Calculated properties

When a pair of substitutional tungsten atoms on the Cu sublattice of Cu (space group No. 225) (separated by 2.48 Å, their lattice sites by 2.53 Å, 4 host atoms adjacent to both, 108-site supercell) is calculated with r2SCAN, the magnetic moment of W is 0.00 μB.